First-principles data

InN, (11-20) surface, 7.2 Å thick layer by DFT-r2SCAN (remark: doubtful: it includes the strain energy of another functional's geometry) => surface formation energy 1.5 J/m2